Calculated properties

HSE12+SOC gives a (100)-oriented surface of Li2TlAsS4 (I-42m) (9.9 Å film) a conduction band minimum below the vacuum level of 3.67 eV.

HISS+SOC predicts that a (010)-oriented surface of AgSbSe (Pnma) (4.3 Å film) has a conduction band minimum below the vacuum level of 4.57 eV.

r2SCAN gives a (110)-oriented surface of beta-Co2As2O7 (C2/m) (9.9 Å film) (remark: doubtful: the cells may differ in a second way, such as a distortion that only some of them made, so their differences needn't come from the stated change) a conduction band minimum below the vacuum level of 4.91 eV.

TASK predicts that a (001)-oriented surface of AlP (P42/mnm) (15.6 Å film) has a conduction band minimum below the vacuum level of 3.13 eV.